First-principles data

1. orthorhombic TlSr2ScO5 in Ima2: r2SCAN meta-GGA mean Bader charge (Tl) 1.41 e, mean Bader charge (Sr) 1.60 e, mean Bader charge (Sc) 2.06 e, mean Bader charge (O) -1.33 e
2. ScMn3C2 in Amm2: r2SCAN meta-GGA mean Bader charge (Sc) 1.53 e, mean Bader charge (Mn) 0.59 e, mean Bader charge (C) -1.65 e
3. orthorhombic ZrVMo14 in Cmmm: r2SCAN meta-GGA unscreened plasma energy of free electrons 7.05 eV, least unscreened plasma energy over polarisations 6.62 eV, lowest plasmon 11.14 eV, plasmonic quality −ε1/ε2 at 633 nm 0.06, sunlight absorbed by an opaque piece 33 %, daylight through a 10 nm film 14 %
4. CsBiUO6 in Imma: r2SCAN shifted to the HSE06 gap refractive index at long wavelengths 2.10, electronic permittivity 4.39, refractive index at 589 nm 2.23, birefringence at long wavelengths 0.108, birefringence at 589 nm 0.174, onset of direct absorption at 1 per μm 2.72 eV